We ran r²SCAN on LaAg4Zn2 (I4/mmm) and found that its Zn 3d orbital occupancy per atom is 10 and its band center ε_3d − E_F of occupied Zn states is -7.50 eV.
When AgZnPS4 (Pna21) is calculated with r²SCAN, the S 3p-band center vs. VBM (occupied states) is -2.88 eV.
We ran r²SCAN+rVV10 shifted to the HSE06 gap on Rb2MnSe2 (Ibam) and found that its n (E ∥ a, λ = 589 nm) is 2.08, its refractive index n_b at 589 nm is 2.08 and its refractive index along the c axis at 589 nm is 2.20.
When tetragonal Y2Au4InAl3 (P-4m2) is calculated with r²SCAN, the volume per atom is 20.3 Å3/atom.
We ran r²SCAN on orthorhombic Nb3Ru3Pd2 (Pmmm) and found that its G is 102 GPa, its Young's modulus is 269 GPa, its ν is 0.31, its mass density is 10.8 g/cc, its incompressibility K is 238 GPa and its Ranganathan–Ostoja-Starzewski anisotropy index is 0.40.
When triclinic ZnInF5·7H2O (P-1) is calculated with r²SCAN+rVV10 shifted to the HSE06 gap, the direct absorption onset at α = 1 μm⁻¹ is 7.23 eV, the calculated absorption threshold measured from the band-gap energy is 0.78 eV, the direct absorption onset at α = 10 μm⁻¹ is 8.67 eV, the α_dir(589 nm) is 0.00 per μm and the ideal solar conversion efficiency of a 0.5 micron thick PV cell without phonon-assisted absorption is 0.0 %.
When hexagonal Mn2GeC (P6_3/mmc) is calculated with r²SCAN, the calculated bandgap is 0.00 eV.
When orthorhombic SrLa4N5 (Immm) is calculated with r²SCAN, the mass density is 6.38 g/cc.